Computed values

With HSE06 on r2SCAN geometries, we obtain for an O atom (bonded to 3 Ga; 3.03 Å from the defect) at interstitial H (charge +1; as a hydroxyl; nearest metals Ga at 2.4 Å, Ga at 2.5 Å, Ga at 2.5 Å, Ga at 2.7 Å and Ga at 2.8 Å) in am-Ga2O3 (remark: such values missed their lab check; a learned potential made the glass) a quadrupole coupling C_Q of ¹⁷O of 5.81 MHz.

With hybrid DFT (HSE06), we obtain for interstitial H near the interface of amorphous HfO2 on amorphous SiO2 (2.1 Å into the amorphous SiO2 from interface 1, bonded to 1 O at charge +1, bonded to 1 Hf + 1 Si at charge -1) (remark: one site in one model; not converged with the cell's size; its depth differs with its charge; this method missed its lab check; includes rebonding) a mass-weighted displacement ΔQ between the charge states (+1/-1) of 17.1 amu^½ Å.

With ωB97M-V//ωB97X-D3(BJ), we obtain for the gas-phase dissociative electron attachment e⁻ + HfCp(OMe)2 → Hf(OMe)2 + Cp⁻ (remark: not checked against measurements) a thermochemical threshold energy at 0 K of 2.30 eV.

Calculations on gaseous GeF(dmamp) (name: (1-dimethylamino-2-methyl-2-propoxo)fluorogermanium) with ωB97X-D3(BJ) yield a Hirshfeld charge on the Ge atom of 0.27 e, a Hirshfeld charge on the F atom of -0.29 e and a Hirshfeld charge on the 1-dimethylamino-2-methyl-2-propoxo ligand of 0.03 e.

With one-shot HSE06 on r2SCAN+rVV10 orbitals and geometries, we obtain for a (100) slab in vacuum with 9 cation layers cleaved from bulk rock-salt MgO (space group Fm-3m) (bare) (remark: not checked against measurements; the k-mesh can miss a band edge) an electron affinity (from the bulk band edge, mean of both faces) of -0.35 eV.

Calculations on gaseous AlH(NMe3) (name: hydrido(trimethylamine)aluminium) with binary-encounter-Bethe (BEB) theory on Hartree-Fock orbitals with an ωB97M-V threshold (remark: not checked against measurements) yield an electron-impact ionization rate coefficient (Maxwellian electrons, kT = 2 eV) of 2.4e-15 m³/s, an electron-impact ionization rate coefficient (Maxwellian electrons, kT = 3 eV) of 9.8e-15 m³/s, an electron-impact ionization rate coefficient (Maxwellian electrons, kT = 5 eV) of 3.7e-14 m³/s and an electron-impact ionization rate coefficient (Maxwellian electrons, kT = 10 eV) of 1.3e-13 m³/s.

With B2GP-PLYP-D3(BJ)//ωB97X-D3(BJ), we obtain for gaseous SiH2Me (name: dihydrido(methyl)silicon) (remark: not checked against measurements) a vertical ionization energy of 8.15 eV, an adiabatic ionization energy of 7.28 eV, a vertical electron affinity of 0.46 eV and an anion vertical detachment energy of 1.51 eV.

With DD-PBE0 on r2SCAN geometries, we obtain for an extra K atom in borosilicate glass with four B to 15 Si (charge +1, Fermi level at mid-gap, mean over cells' lowest sites) (remark: not checked against measurements; the glass is a bond-switching model) a solution energy (against a free K atom) of -3.79 eV.

Calculations on gaseous HfH4 (name: hafnium tetrahydride) with r2SCAN-D4//ωB97X-D3(BJ) (remark: not checked against measurements) yield a vertical ionization energy of 10.56 eV, an adiabatic ionization energy (the cation is rearranged) of 8.86 eV, a vertical electron affinity of 0.36 eV, an adiabatic electron affinity of 0.58 eV and an anion vertical detachment energy of 0.99 eV.

With ωB97M-V/SMD//B3LYP-D4, we obtain for the aqueous cleavage of the Ge-O bond of GeCl2(OH)-OGeH3 (a cluster model of GeO2) by HF (3 further explicit waters, etchant at 1 mol/L, associative path) (remark: this method missed its lab check; the vibrations don't confirm a saddle) an electronic energy of the third transition state relative to the separated reactants (Ge-O breaks) of -17.6 kJ/mol.

Calculations on an H-occupied O vacancy in amorphous Ga-Zn oxide with Ga:Zn = 1:5 (mean over sites) with DD-PBE0 + transition-state theory with r2SCAN prefactors (remark: a learned potential made the glass; not checked against measurements) yield a log10 of the lowest-barrier hop's rate per second (charge +1, H moves among the metals, at 100 °C) of -6.2, a log10 of the lowest-barrier hop's rate per second (charge +1, H moves among the metals, at 250 °C) of -0.6 and a log10 of the lowest-barrier hop's rate per second (charge +1, H moves among the metals, at 400 °C) of 2.6.

Calculations on Mn substituting for Hf in monoclinic HfO2 (#14) (charge -1, spin 2, about C1 symmetry, nucleus: Hf with 7 O at 2.04 to 2.27 Å, 3.3 Å from the atom with the most spin) with hybrid DFT (HSE06) (remark: hardly checked against measurements for such a metal; the isotropic part lacks core polarization) yield a principal ¹⁷⁷Hf hyperfine value (smallest in size) of 2.16 MHz, a principal ¹⁷⁷Hf hyperfine value (middle in size) of 2.49 MHz and a principal ¹⁷⁷Hf hyperfine value (largest in size) of 2.93 MHz.

With PBE0-D3(BJ)/SMD//B3LYP-D4, we obtain for Ge–Ge bond scission by HF2⁻ in water for the germanium model cluster GeH2F–GeH3 (3 further explicit waters, etchant at 1 mol/L, associative path) (remark: this method missed its lab check; ωB97M-V's barriers for Ge and SiGe are far above those from measured etch rates) a Gibbs energy barrier at 25 °C (largest rise from the reactants or any minimum reached first) of 135.4 kJ/mol and a log10 of the Eyring rate per bond in s⁻¹ (25 °C, 1 mol/L of etchant) of -10.9.

With HSE06-D3(BJ)//r2SCAN+rVV10, we obtain for the reaction RuCpEt(CO)2 → RuC9H10O2* (in which the surface's Si-N bond parts; RuCpEt(CO)2 = dicarbonyl(cyclopentadienyl)(ethyl)ruthenium) at a full inhibitor layer of acetic acid (bound by AcOH + NH2* → C2H3O2* + NH3; 4.3 per nm²) on amorphous Si3N4 with 4.3×10¹⁴ cm⁻² NH2 and 4.3×10¹⁴ cm⁻² NH (1.16 nm² cell) (remark: not checked against measurements; its edge-sharing tetrahedra may be unusually reactive; one patch of a glass that a learned potential made; the slab has a lower form) a transition-state energy (relative to the separated reactants) of 0.89 eV, an activation barrier (from the adsorbed state) of 1.72 eV, a shift of the transition-state energy by the inhibitor (inhibited less uninhibited surface, each at its best site) of 0.61 eV and a reaction energy (from the separated reactants to the adsorbed products) of -0.49 eV.

With RPBE, we obtain for the B interstitial in Co (#225) (ferromagnetic, most stable site, B next to 6 Co) a shortest B-Co distance of 1.93 Å and a distance of B from the nearest ideal Co site of 1.78 Å.

Calculations on the reaction CH3C(CH)CHC(CH)CH3* + O* → CH3C(C)CHC(CH)CH3* + OH* on Ru(10-15) with r2SCAN+rVV10//rev-vdW-DF2 (remark: the same calculation in rev-vdW-DF2 missed its lab check) yield an activation barrier from the separately adsorbed reactants of 1.10 eV.

Calculations on a polar o-phase (Pca21) ZrO2 (100) film with 6 layers of metal ions and vacuum on both sides (polar axis c, 1×2 cell, bare, doped with 1 Ge for Zr per 51 Å² cell, dopants in the outermost cation layer) with r2SCAN on r2SCAN+rVV10 geometries (remark: the same calculation in r2SCAN+rVV10 missed its lab check; includes the doped film's leaving its phase with the dopants in the middle) yield a segregation energy from the film's middle (negative if favorable) of -0.244 eV per Ge.

With B2GP-PLYP-D3(BJ)//ωB97X-D3(BJ), we obtain for the gas-phase DEA reaction SnH3(SH) + e⁻ → SnH2(SH)⁻ + H (remark: not checked against measurements) a thermochemical threshold energy at 0 K of 0.75 eV.

With ωB97M-V/SMD//B3LYP-D4 with 12 explicit outer waters, we obtain for the aqueous [Sb(HO2)2(OH)4]⁻ ion (octahedral, singlet, ligand bound by 2 O, protonated at O ×2; ligand, in any protonation state: peroxide) a total intrinsic atomic orbital charge on the outer waters of -0.29 e.

With harmonic transition-state theory on RPBE//rev-vdW-DF2, we obtain for the reaction Ta((CH3)3CN)(N(CH3)2)3(NH3)* → Ta((CH3)3CN)(N(CH3)2)3* + NH3* on N-terminated ε-TaN(10-11) a log10 of the forward rate constant in s⁻¹ (200 °C) of 11.2, a log10 of the forward rate constant in s⁻¹ (300 °C) of 11.6, a log10 of the forward rate constant in s⁻¹ (400 °C) of 11.9 and a log10 of the backward rate constant in s⁻¹ (300 °C, per site at unit coverages) of -4.6.

Calculations on the gas-phase dissociation GeMe2I → GeMeI + CH3 with CCSD(T)//ωB97X-D3(BJ) (remark: not checked against measurements) yield a bond dissociation energy at 0 K of 1.74 eV.

Calculations on the complex formed by a vacancy on the In sublattice and Hf substituting for In in InGaZnO4 (indium gallium zinc oxide) (#10) (Ga and Zn ordered in rows, charge -1, spin 1/2, on the In site with 6 O at a mean 2.19 Å and the In site with 6 O at a mean 2.19 Å, about C1 symmetry, nucleus: Hf with 6 O at 1.96 to 2.25 Å, part of the defect, 5.24 Å from the atom with the most spin) with DD-PBE0 on HSE06 geometries yield a net spin on the atom (in its Voronoi cell) of 0.000 electrons.

With ωB97X-D3(BJ), we obtain for the gas-phase reaction Hf(CH3)2Cp2 + Si(NH2)4 → Hf(NHSi(NH2)3)(CH3)2Cp + CpH (second reactant: a molecular model of an amino group; surface modeled: silicon nitride) (remark: the new group bends back onto the metal, which a surface may not allow) a Hf-N distance (new bond in the first product) of 2.10 Å, a Hf-N Mayer bond order (new bond in the first product) of 0.91 and a Hirshfeld charge on the Hf in the first product of 0.59 e.

With r2SCAN+rVV10//rev-vdW-DF2, we obtain for the reaction Ti(CH3CH(CH3)O)3(NH2)* + H* → Ti(CH3CH(CH3)O)2(NH2)* + CH3CH(CH3)OH* on N/Ti-terminated TiN(100) (remark: this method puts whole depositions too far uphill) a reaction energy (each species adsorbed separately) of 1.89 eV.